Formula; Space group; Theory; Temperature coefficient of resistance (TCR) at 300 K [% per K]; Specific electrical resistance at 77 K [micro-ohm cm]; ρ_wire (8 nm, 300 K, best of three axes) [micro-ohm cm]; Current-weighted average electron MFP ⟨ℓ⟩ at 300 K [nm]; Drude relaxation time at 300 K [fs]; Wiedemann–Franz electronic thermal conductivity at 300 K [W/m-K]
MgAlSi; Pnma; r2SCAN; 0.39; 1.4; 18; 13; 12; 60